Simulation summary

[PBEsol] Ga6AsSb5 (space group Pmm2), Hg substituting for Ga (site 1 of 4), 1 in 12: substitution energy = 0.76 eV
[vdW-DF-cx] ordered Ge0.75Si0.25 (space group R3m), aluminum atom occupying a silicon lattice site, 1 in every 7 substituted (remark: doubtful: it includes the strain energy of another functional's geometry): substitution energy = 0.26 eV